{"compound": "Ru solute at the Σ9 (221)[11̄0] STGB in bcc Mo", "system": "1.12 solute atoms per nm²", "method": "RPBE", "remark": "the same calculation in r2SCAN missed its lab check", "impurity segregation energy at its preferred segregation site, relative to its preferred site in bulk molybdenum (negative if bound) [eV]": -1.31}